DFT results

r2SCAN meta-GGA gives trigonal HfPt2O6 (P-31m, no. 162) a lowest optical phonon frequency at Γ (imaginary shown as negative) of 155.4 cm^-1, a κ_l,avg (300 K) of 30.81 W/(m K), a phonon thermal conductivity κ_ph in the plane normal to c at 300 K of 34.67 W/(m K), a c-axis phonon thermal conductivity κ_ph at T = 300 K of 23.09 W/(m K) and a mean phonon thermal conductivity κ_ph at 300 K, excluding phonon-isotope scattering of 31.11 W/(m K).
r2SCAN+D3(BJ)-ATM+SOC gives ZrTe2 (R-3m) (at 3 GPa) a calculated band gap E_g of 0.00 eV.
r2SCAN meta-GGA gives KLi2PO3S (Cm) a ρ of 2.398 g/cm3, a mean nearest-neighbour (NN) spacing of 1.843 Å, a unit-cell edge length a of 7.273 Å, a lattice parameter b of 7.268 Å, a c lattice constant of 5.411 Å and a β angle of the conventional unit cell of 127.4 °.
SOGGA11 predicts that InN (F-43m) (+2% uniaxial strain along [110]) has an E_strain of 2.112 meV atom⁻¹ and a uniaxial stress (tension positive) of 2.162 GPa.